V_Si near the interface of SiO2 on polar 4H-SiC surfaces (interface model 3), 5.8 Å into the 4H-SiC from interface 1, the Si face, (0001), of 4H-SiC against SiO2, at a site bonded to 4 C by HSE06 (remark: one site in one model; this method missed its lab check) -> C-13 Fermi contact hyperfine constant A_iso of the most spin-polarized atom, charge state -3 154.0 MHz
a-GaZnO (Ga:Zn = 1:2), Zn atom (neighbours O at 1.88, 1.90 and 1.92 Å; nearest metal Ga at 3.08 Å; 2.07 Å from the defect) at an O vacancy with one H 2.1 Å away (charge 0; as H on metal; the missing O was bonded to 1 Ga and 3 Zn; the metals nearest to the vacant site are Ga at 1.7 Å, Zn at 2.1 Å, Zn at 2.4 Å, Zn at 2.4 Å and Zn at 3.3 Å) by r2SCAN (remark: not checked against measurements; a learned potential made the glass; it may ionize in a larger cell; the isotropic part lacks core polarization; this form is never the stable one in HSE06) -> zinc-67 isotropic hyperfine constant 7.6 MHz, ⁶⁷Zn hyperfine tensor eigenvalue closest to zero 4.3 MHz, intermediate-magnitude ⁶⁷Zn A-tensor principal component 6.1 MHz, principal ⁶⁷Zn HFCC (largest in magnitude) 12.3 MHz
amorphous In-Ga-Zn oxide (In:Ga:Zn = 1:3:6), Zn atom (bonded to 4 O; to 5 O without the defect; 3.15 Å from the defect) at an O vacancy (charge +2; the missing O was bonded to 2 Ga and 1 Zn; nearest metals Ga at 1.8 Å, Zn at 1.9 Å, Ga at 2.7 Å, In at 3.1 Å and Zn at 3.1 Å) by HSE06 on r2SCAN geometries (remark: such values missed their lab check; a learned potential made the glass) -> zinc-67 quadrupolar coupling C_Q -15.7 MHz
clean β-Mo2N(001), ordered monolayer of the thiol C4H10S (R-SH → RS* + ½ H2, R = butyl), 5.54 molecules per nm², 1 per cell by rev-vdW-DF2 (remark: this kind of calculation missed its lab check; r2SCAN+rVV10's magnetism here may be an artefact; such tilts were far too large) -> θ_tilt of the chains (vs surface normal) 23 °
zirconium migration along a Σ5 [001](310) symmetric tilt grain boundary of bcc-Mo by RPBE (remark: the same calculation in r2SCAN missed its lab check) -> migration barrier of the Zr_Mo–V_Mo complex in the [001] direction 2.40 eV, migration barrier of the Zr_Mo–V_Mo complex in the [1-30] direction 2.54 eV
the product complex of the gas-phase ligand exchange MoH(O)2Br + AlH3 → MoH2(O)2 + AlH2Br, singlet by ωB97X-D3(BJ) -> entropy relative to the separated reactants at 298 K and 1 bar -152.1 J/(mol K), length of the additional O-Al bond between the two reactants 1.81 Å, Mayer bond order of the additional O–Al bond between the two reactants 0.78, Hirshfeld charge of the first reactant fragment -0.02 e
tetragonal (P42/nmc) Hf0.5Zr0.5O2 with Ge on 3.12% of the cation sites and Ce on 3.12% of the cation sites, stress-free, one quasi-random Hf15Zr15GeCeO64 cell by r2SCAN+rVV10 (remark: not checked against measurements) -> shortest cell edge in the pseudocubic setting 5.070 Å, middle pseudocubic lattice parameter 5.075 Å, longest pseudocubic lattice parameter 5.195 Å
the aqueous reaction H2O + W(O)2(OH)(NHW(O)2(OH)) → W(O)2(OH)(NH2) + W(O)2(OH)2, undissociated molecules at 1 mol/L in pure water, no explicit solvent by DLPNO-CCSD(T)/CBS//B3LYP-D4 plus ωB97M-V/SMD solvation (remark: checked against only a few measurements) -> ΔG at 25 °C -55.1 kJ/mol
gaseous Ni(PF3)3, name: tris(trifluorophosphine)nickel by binary-encounter-Bethe (BEB) theory on G0W0 levels//ωB97X-D3(BJ) (remark: not checked against measurements) -> total cross section for ionization by electron impact at 70 eV 20.3 Å², total cross section for ionization by electron impact at 100 eV 21.7 Å², total cross section for ionization by electron impact at 200 eV 20.2 Å², total cross section for ionization by electron impact at 500 eV 13.6 Å², total cross section for ionization by electron impact at 1000 eV 8.76 Å²
a-InZnO (In:Zn = 5:1), In atom (bonded to 5 O at 2.07 to 2.15 Å) (the lower in coupling of 2 such), defect-free, quenched sample 4 by r2SCAN (remark: such values missed their lab check, which had only other elements; a learned potential made the glass) -> ¹¹⁵In NMR quadrupolar coupling parameter C_Q -102 MHz, asymmetry parameter of the nuclear quadrupole interaction 0.75
HfO2/SiO2 on Si0.75Ge0.25(001) strained to Si, Si atom (bonded to 3 Si at 2.35 to 2.39 Å; 2.1 Å from the defect's centre; 3.0 Å into the Si0.75Ge0.25 from the Si0.75Ge0.25/SiO2 interface at the channel's upper face) at a Si vacancy (charge -2; 1.7 Å into the Si0.75Ge0.25 from the Si0.75Ge0.25/SiO2 interface at the channel's upper face) in a stack by r2SCAN ΔSCF on HSE06 geometries (remark: atoms' shifts narrowly missed their lab check; one small model of the interface; the alloy is an ordered stand-in; atoms move off their sites; the frozen core made Si's shifts 12% too large in test molecules) -> Si 2p binding energy shift with respect to the same atom without the defect -1.60 eV
HfI* on Hf/N-terminated HfN(100) by r2SCAN+rVV10//rev-vdW-DF2 (remark: the same calculation in rev-vdW-DF2 missed its lab check) -> formation energy with Hf(s), HI(g) and H2(g) as reference states -1.16 eV
4H-SiC, S on the C site complexed with vanadium on the Si site, 4H polytype, charge +2, spin 1/2, on the quasi-cubic site of C and the quasi-cubic site of Si, about Cs symmetry, nucleus: C with 4 Si at 1.86 to 1.89 Å, 4.01 Å from the atom with the most spin, mean of 2 alike by HSE06 -> isotropic ¹³C hyperfine coupling constant 6.66 MHz, ¹³C anisotropic hyperfine parameter b (A∥ = a + 2b) 1.01 MHz, Voronoi atomic spin population ρ 0.008 electrons, s-projected spin magnetization within the atom's PAW sphere 0.001 electrons, integrated p spin density inside the atomic PAW sphere 0.004 electrons
bare Cu(111), N atom (in a molecule with no bond to the surface; bonded to H and 2 C) of intact adsorbed pyrrole, coverage 1.14 per nm² by PBEsol ΔSCF on r2SCAN+rVV10 geometries (remark: not checked against measurements; a charge-transfer final state, so the main line may lie higher) -> core-level N 1s binding-energy shift (relative to N bonded to H and 2 C in gaseous pyrrole, after adding the adsorbate-free surface's work function) -0.88 eV
bare Si(100), with buckled dimers (p(2×2)), band of the N-C stretch of CH3 bonded to N (mixed with the N-C stretch of CH2 bonded to C and N; rock of CH3 bonded to N; the higher in wavenumber of 2 such; one mode per cell) at the reacting site after the step Hf(NEtMe)4 → Hf(NEtMe)3* + NEtMe*, 1.2 nm² cell by r2SCAN+rVV10 (remark: the product may have lower forms) -> ⟨d⟩ of the stretching bonds 1.447 Å, Cartesian interatomic force constant along the bond 20.7 eV/Å², fraction of the band's vibrational character from the assigned motion 41 %
amorphous SiO2 with 4.1 F per nm², C atom (bonded to 3 H and Hf) of intact adsorbed Hf(MeCp)2Me(OMe), coverage 0.69 per nm² by r2SCAN ΔSCF on r2SCAN+rVV10 geometries (remark: its lab check passed, but had no case like this; one small patch, and a learned potential made the glass; the surface is metastable, as it has a lower form; partly dissociated, with a bond stretched by over 18%) -> E_B(C 1s) (adsorbate-free surface E_vac = 0, calibrated to one experimental line) 288.52 eV